Computed values

With r2SCAN meta-GGA, we obtain for V₂GaLaO₈ in P3̄m1 a hole effective mass in the ab plane of 1.4 m_0.
With r²SCAN+rVV10, we obtain for ZnYNaSe₃ in P2₁/m a hole effective mass along a direction 3° from [101] of 0.48 m_0, an effective mass of holes in the b direction of 1.1 m_0 and a hole effective mass along a direction 11° from [101̄] of 2.9 m_0.
Calculations on Tl2SeS in Fmmm with r²SCAN+rVV10 yield an effective mass of holes in the b direction of 0.26 m_0, an effective hole mass along the crystallographic c axis of 0.66 m_0 and an effective hole mass parallel to a of 1.1 m_0.
With r²SCAN+rVV10, we obtain for SOF₂ in P2₁/c an effective mass of holes in the b direction of 5.1 m_0, an effective hole mass along a direction tilted 11° from the normal to the b–c plane of 8.5 m_0 and an effective mass of holes at 11° to the c-axis of 17 m_0.
With r2SCAN meta-GGA, we obtain for WCaON₂ in P1 a hole effective mass along a direction 10° from [11̄0] of 1.8 m_0, a hole effective mass along a direction 10° from [110] of 4.7 m_0 and a hole effective mass at 14 degrees from the direction perpendicular to the ab plane of 8.8 m_0.
Calculations on Gd₃CI₃ in P2₁/m with r²SCAN+rVV10 yield an effective mass of holes in the b direction of 0.23 m_0, an effective mass of holes at 3° to the a-axis of 4.4 m_0 and a hole effective mass at 3 degrees from the direction perpendicular to the ab plane of 7.5 m_0.
With r²SCAN+rVV10, we obtain for Ga2SeS in P-3m1 a hole effective mass in the ab plane of 2.1 m_0 and an effective hole mass along the crystallographic c axis of 0.18 m_0.
Calculations on ZrMg₄N₄ in P1̄ with r2SCAN meta-GGA yield a mh* (36° from b*) of 1.9 m_0, an effective hole mass along a direction tilted 42° from the normal to the b–c plane of 2.8 m_0 and an effective mass of holes at 41° to the a-axis of 6.9 m_0.
With r²SCAN+rVV10, we obtain for NaInSn2Br8 in P2/m a hole effective mass along a direction 18° from [101] of 0.35 m_0, a hole effective mass along a direction 22° from [101̄] of 1.4 m_0 and an effective mass of holes in the b direction of 3.3 m_0.
With r²SCAN+rVV10, we obtain for C10H7Cl2NO in P-1 an effective mass of holes at 4° to the a-axis of 1.9 m_0 and a hole effective mass along a direction 23° from [111] of 7.5 m_0.
Calculations on C11H13BrN2O2 in P21 with r²SCAN+rVV10 yield an effective mass of holes in the b direction of 2.6 m_0.
With r²SCAN+rVV10, we obtain for YLiCsBr₅ in C2/c an effective mass of holes in the b direction of 5.6 m_0, an effective mass of holes at 8° to the a-axis of 5.8 m_0 and a hole effective mass at 8 degrees from the direction perpendicular to the ab plane of 22 m_0.